DFT results

Crystal  Space group  Case  Method  Electron affinity χ [eV]
MgP2SnS6  C2, monoclinic  two-dimensional crystal, number of layers: 2  HSE06@PBE  3.56